| Formula | Case | Theory | Remark | Adsorption energy, with more negative values meaning stronger binding [eV] | Adsorption energy penalty vs. the clean surface (positive = weaker binding) [eV] |
|---|---|---|---|---|---|
| Ru(Me-amd)2(CO)2 adsorbed on Al-terminated RuAl(100) precovered with 1.9 Me-amd per nm² | 1.61 nm² cell, Me-amd: N,N'-dimethylacetamidinate | rev-vdW-DF2 | this method missed its lab check on clean surfaces | -1.93 | 0.26 |